| Formula | Symmetry | Functional | Theoretical smallest valence-to-conduction band separation at the same k-point [eV] |
|---|---|---|---|
| LiAg3O2 (lithium silver oxide) | #72 | HSE | 1.84 |